Computed values

| Crystal | System | Theory | Remark | Result |
|---|---|---|---|---|
| isolated system of one neutral nickel atom and one neutral gallium atom | lowest-energy electronic solution found, classical scattering integral over the repulsive part of the pair potential, energy as ECM | scalar-relativistic LDA | not checked against measurements | momentum-transfer cross section (at 100 eV) 3.49 Å²; momentum-transfer cross section (at 300 eV) 2.22 Å²; momentum-transfer cross section (at 1000 eV) 1.18 Å²; momentum-transfer cross section (at 3000 eV) 0.601 Å² |
| He + He system (two neutral atoms in free space) | lowest-energy electronic solution found, classical scattering integral over the repulsive part of the pair potential, energy as ECM | scalar-relativistic MP2 | the same calculation in r2SCAN missed its lab check on noble gases' repulsion below 80 eV; less sure, as one determinant describes the pair poorly | momentum-transfer cross section (at 100 eV) 0.310 Å²; momentum-transfer cross section (at 300 eV) 0.0828 Å² |
| an isolated pair of neutral Ru and La atoms | lowest electronic state found, classical scattering by the repulsive part of the potential, by centre-of-mass energy | scalar-relativistic LDA | not checked against measurements | momentum-transfer cross section (at 100 eV) 4.85 Å²; momentum-transfer cross section (at 300 eV) 3.36 Å²; momentum-transfer cross section (at 1000 eV) 1.96 Å²; momentum-transfer cross section (at 3000 eV) 1.07 Å² |
| isolated system of one neutral gallium atom and one neutral ruthenium atom | lowest-energy electronic solution found, classical scattering integral over the repulsive part of the pair potential, energy as ECM | scalar-relativistic r2SCAN | not checked against measurements | momentum-transfer cross section (at 100 eV) 4.22 Å²; momentum-transfer cross section (at 300 eV) 2.66 Å²; momentum-transfer cross section (at 1000 eV) 1.45 Å²; momentum-transfer cross section (at 3000 eV) 0.791 Å² |
| an isolated pair of neutral H and Te atoms | lowest electronic state found, classical scattering by the repulsive part of the potential, by centre-of-mass energy | scalar-relativistic r2SCAN | not checked against measurements | momentum-transfer cross section (at 100 eV) 1.21 Å²; momentum-transfer cross section (at 300 eV) 0.560 Å²; momentum-transfer cross section (at 1000 eV) 0.207 Å²; momentum-transfer cross section (at 3000 eV) 0.0668 Å² |
| isolated system of one neutral zirconium atom and one neutral cesium atom | lowest-energy electronic solution found, classical scattering integral over the repulsive part of the pair potential, energy as ECM | scalar-relativistic CCSD(T) | not checked against measurements; less sure, as one determinant describes the pair poorly | momentum-transfer cross section (at 100 eV) 5.99 Å²; momentum-transfer cross section (at 300 eV) 3.67 Å²; momentum-transfer cross section (at 1000 eV) 1.95 Å²; momentum-transfer cross section (at 3000 eV) 1.04 Å² |
| isolated system of one neutral indium atom and one neutral lead atom | lowest-energy electronic solution found, classical scattering integral over the repulsive part of the pair potential, energy as ECM | scalar-relativistic ωB97M-V | not checked against measurements | momentum-transfer cross section (at 100 eV) 5.89 Å²; momentum-transfer cross section (at 300 eV) 3.91 Å²; momentum-transfer cross section (at 1000 eV) 2.27 Å²; momentum-transfer cross section (at 3000 eV) 1.27 Å² |
| isolated system of one neutral scandium atom and one neutral yttrium atom | lowest-energy electronic solution found, classical scattering integral over the repulsive part of the pair potential, energy as ECM | scalar-relativistic ωB97M-V | not checked against measurements | momentum-transfer cross section (at 100 eV) 4.17 Å²; momentum-transfer cross section (at 300 eV) 2.52 Å²; momentum-transfer cross section (at 1000 eV) 1.29 Å²; momentum-transfer cross section (at 3000 eV) 0.625 Å² |
| an isolated pair of neutral Si and V atoms | lowest electronic state found, classical scattering by the repulsive part of the potential, by centre-of-mass energy | scalar-relativistic MP2 | not checked against measurements | momentum-transfer cross section (at 100 eV) 3.06 Å²; momentum-transfer cross section (at 300 eV) 1.81 Å²; momentum-transfer cross section (at 1000 eV) 0.816 Å²; momentum-transfer cross section (at 3000 eV) 0.365 Å² |
| isolated system of one neutral oxygen atom and one neutral palladium atom | lowest-energy electronic solution found, classical scattering integral over the repulsive part of the pair potential, energy as ECM | scalar-relativistic r2SCAN | not checked against measurements | momentum-transfer cross section (at 100 eV) 2.62 Å²; momentum-transfer cross section (at 300 eV) 1.59 Å²; momentum-transfer cross section (at 1000 eV) 0.827 Å²; momentum-transfer cross section (at 3000 eV) 0.378 Å² |
| isolated system of one neutral bromine atom and one neutral technetium atom | lowest-energy electronic solution found, classical scattering integral over the repulsive part of the pair potential, energy as ECM | scalar-relativistic LDA | not checked against measurements | momentum-transfer cross section (at 100 eV) 4.55 Å²; momentum-transfer cross section (at 300 eV) 2.93 Å²; momentum-transfer cross section (at 1000 eV) 1.58 Å²; momentum-transfer cross section (at 3000 eV) 0.833 Å² |
| isolated system of one neutral ruthenium atom and one neutral gold atom | lowest-energy electronic solution found, classical scattering integral over the repulsive part of the pair potential, energy as ECM | scalar-relativistic Hartree-Fock | not checked against measurements | momentum-transfer cross section (at 100 eV) 5.32 Å²; momentum-transfer cross section (at 300 eV) 3.45 Å²; momentum-transfer cross section (at 1000 eV) 2.04 Å²; momentum-transfer cross section (at 3000 eV) 1.16 Å² |